| Crystal | Space group | Case | Theory | Remark | Result |
|---|---|---|---|---|---|
| monoclinic LaNbO4 | - | (021) surface plane | r2SCAN meta-GGA | about 0.6 eV more on a face of like energy | ionisation energy I at the semilocal level 6.91 eV; depth of the conduction band minimum below the vacuum level in semilocal DFT 2.59 eV |
| TaW3B4 | Imm2 | (112) surface | r2SCAN meta-GGA | - | E_surf 2.7 J/m2 |
| Lu8 O11 | Cc, #9 | - | DD-r2SCANH with spin-orbit coupling | - | theoretical energy gap 2.6 eV |
| KLiMgTe2 | I-4m2 | - | optB86b-vdW | - | net magnetization 0.0 μB per atom |
| Pd1 Pt1 Te3 | P2_1/m, #11 | - | r2SCAN+rVV10 | - | average volume per atom 24 Å3/atom |
| Cu1 O2 Pd1 | Pmmm, #47 | (100) surface plane | RPBE | - | E_ads of CO (RPBE) -1.36 eV; E_ads of COOH (RPBE) -1.18 eV; CO adsorption energy minus COOH adsorption energy using the RPBE functional -0.18 eV |
| Ag1 K1 Li1 S4 Sb1 | I-4, #82 | - | r2SCAN's harmonic phonons | - | band-gap ZPR (fixed lattice, r2SCAN phonons) -194 meV; electron–phonon band gap shift at room temperature from r2SCAN phonons, excluding thermal expansion -380 meV |
| F3 K1 Zn1 | P6_3/mmc, #194 | - | r2SCAN meta-GGA | - | surface energy weighted by Wulff facet area fractions 0.61 J/m2; fractional area of the dominant set of symmetry-equivalent faces on the Wulff polyhedron 49 %; flatness of the equilibrium crystal habit 1; crystal elongation from the Wulff construction 1.7; sphericity (Wulff construction) 0.90; formation energy of a 5-nanometer particle -2.745 eV atom⁻¹ |
| Ag1 Ga1 Se3 Zn1 | Cm, #8 | - | r2SCAN+rVV10 | - | surface V_Se formation energy 1.86 eV |
| Mg8TiHg7 | I4/mmm | (111) surface | r2SCAN meta-GGA | on (111), next to Ti | energy barrier for H2 dissociation from the molecularly adsorbed state (r²SCAN) 0.21 eV; r2SCAN dissociative adsorption energy of H2 (adjacent fragments) -1.28 eV; ETS(H2 dissociation, r²SCAN) -0.16 eV |
| Ba6 Cu6 La3 O25 Ta3 | Pmm2, #25 | - | r2SCAN meta-GGA | - | shear elastic modulus 77 GPa; modulus of elasticity in tension 194 GPa |
| La2Sb | I4/mmm | - | r2SCAN+rVV10 | - | shear elastic modulus 30 GPa; modulus of elasticity in tension 77 GPa |